First-principles data

| Crystal | Symmetry | Theory | Cell volume per atom [Å³ per atom] |
|---|---|---|---|
| Sc<sub>2</sub>Zn<sub>2</sub>InGaO<sub>8</sub> | Cm, No. 8 | MACE-MPA-0 (machine-learned potential) | 13 |